DFT results

PBEsol gives a neutral Al vacancy in AlP [Imm2] (under -1% of biaxial strain in the (110) plane, 32-atom cell) (remark: doubtful: the moment doesn't fit the electron count, so bands are partly filled on this k-mesh) a total spin magnetic moment of the cell of 1.889 μ_B and a largest atomic spin magnetic moment of 0.178 μ_B.

rVV10 gives a substitutional P impurity at the S site in hexagonal MoSSe [P-6m2, #187] (25% P) (remark: doubtful) a total spin magnetic moment of the cell of 0.093 μ_B and a largest atomic spin magnetic moment of 0.063 μ_B.

revPBE predicts that a (10-10) film of SiO2 (about 7 Å thick, with Se for the outermost O) has a calculated Eg of 1.3 eV.

vdW-DF-cx gives a neutral Ga vacancy in zinc-blende GaSb [F-43m] (32-atom cell, Sb-rich) (remark: doubtful: it includes the strain energy of another functional's geometry) a ΔEf of 1.4 eV.

r2SCAN predicts that a (11-20)-oriented surface of hexagonal zirconium tungsten nitride ZrWN2 [P-6m2, #187] (7.3 Å film) has a work function of 2.7 eV.

r2SCAN predicts that a neutral interstitial H atom in cubic Mg4SnSiO8 [F-43m, #216] (28-atom cell, from the pure elements) (remark: doubtful: it includes the strain energy of another functional's geometry) has a ΔEf of 2.4 eV.

Stillinger-Weber (force field) gives monoclinic cadmium zinc mercury telluride Cd2ZnHgTe4 [Cm, #8] a volume per atom of 32 Å³ per atom.

EAM (force field) gives hexagonal intermetallic PtAu [P-6m2, #187] (remark: doubtful: it relaxed to a cell whose proportions differ from the given one's by over 8%) a volume per atom of 17 Å³ per atom.

r2SCAN predicts that a (110)-oriented surface of β-Zn2V2O7 (5.0 Å film) has an electron affinity χ of 5.2 eV.

PBEsol predicts that a substitutional Au impurity at the Mg site in cubic magnesium copper oxide Mg3CuO4 [Pm-3m, #221] (1 in 12) has a N(E) within ~0.4 eV of EF of 0.318 states/eV per atom.

PBE gives a two-dimensional crystal of Ga3SeS2 a calculated Eg of 2.1 eV.

LDA gives a neutral C antisite on the Si site (site 7 of 7) in triclinic CSi7 [P1, #1] (under -0.75% of biaxial strain in the (001) plane (on the ordered crystal's own axes), 32-atom cell, C-rich) (remark: doubtful: it includes the strain energy of another functional's geometry) a ΔEf of 2.0 eV.

PBEsol gives a neutral Si-site vacancy (site 3 of 5) in tetragonal GeSi9 [I-4m2, #119] (50-atom cell, Ge-rich) (remark: doubtful: a label or description may not fit the structure that was computed) a ΔEf of 3.2 eV.

PET-OMat-S (machine-learned potential) predicts that a (001)-oriented surface of beta-NiAs2 (8.9 Å film) has a surface energy per unit area of 1.0 J m-2.

rev-vdW-DF2 predicts that a two-dimensional crystal of α-GeSe [Pnma, #62] (3 layers) (remark: doubtful) has a mh* (harmonic average over directions) of 0.243 m_e.

PBEsol gives a (010)-oriented surface of orthorhombic molybdenum phosphide MoP2 [Cmc2_1, #36] (11.1 Å film) a surface energy per unit area of 1.6 J m-2.

PBE predicts that a neutral C vacancy in SnGe4C [P3m1] (24-atom cell) has a N(E) within ~0.4 eV of EF of 0.312 states/eV per atom.

rev-vdW-DF2 predicts that hexagonal BAs [P6_3/mmc, #194] has an enthalpy of formation of 0.4 eV per atom.

LDA gives 3R-WS2 [R3m] a calculated smallest direct gap of 1.905 eV. In experiments on it, the smallest direct gap is 2.06 eV (3R, 77 K, A exciton transition energy, exciton binding not added).

PBE predicts that a substitutional As impurity at the Te site (next to 3 In and 3 Sb) in a sheet of InSbTe3 (1 in 12) has a substitution energy E_sub of 0.9 eV.

r²SCAN+D3(BJ) gives a two-dimensional crystal of monoclinic SnGeSe4 [P2/m, #10] (2 layers) an ionization energy of 6.0 eV.

PBEsol gives monoclinic SnPb5C2Ge4 [C2, #5] an average distance from Sn to its 4 nearest neighbors of 2.453 Å and an average distance from Pb to its 4 nearest neighbors of 2.611 Å.

PBE predicts that a (10-10)-oriented surface of trigonal Pb3STe2 [P-3m1, #164] (7.8 Å film) has an average nearest-neighbour interatomic distance of 2.949 Å, a slab thickness between the outermost nuclei of 7.058 Å and a minimum nearest-neighbour distance of 2.756 Å.

LDA predicts that a substitutional Bi impurity at the Ge site (site 4 of 5) in rhombohedral Si7C2Ge5 [R3m, #160] (1 in 15) has a N(E) within ~0.4 eV of EF of 0.147 states/eV per atom.